Simulation summary

Crystal; Symmetry; Theory; Remark; Mixing energy relative to HfTaS2Se2 and HfTaTe2Se2 in the P2/m structure [meV atom⁻¹]
HfTaTeSSe2; No. 12; DFT (LDA); doubtful: it includes the strain energy of another functional's geometry; 6.978